diamond cubic Si [Fd-3m], Bi on Si's site next to Ge on Si's site, charge +1, atom: Bi with 3 Si at 2.62 Å and 1 Ge at 2.66 Å, part of the defect
functional: HSE06 ΔSCF on r²SCAN geometries
remark: such values missed their lab check, which had only other elements; one k-point can split like atoms by about 0.3 eV; the frozen core may make Bi's shifts too large
Bi 4f core-level shift with respect to Bi_Si in the +1 charge state: -0.04 eV